With r2SCAN+rVV10, we obtain for the reaction In-O + HBr → In-Br + H-O of one molecule with one In-O bond in amorphous-phase In2O3 (at one 2.07 Å bond picked for a low transition state and for a low product, with the attacked In bonded to 5 O, and the leaving O to 3 In at angles of 93° and 115° to the bond, in the product) (remark: a learned potential made the glass; other bonds change too; the molecule splits at another bond first; the attacked bond doesn't fully break) a net Bader charge of the indium atom under attack of 1.88 e, an atoms-in-molecules (AIM) net charge of the leaving oxygen of -1.32 e, a Bader charge of the molecule-derived Br of -0.60 e and a partial charge (Bader) on the transferred H of 0.62 e.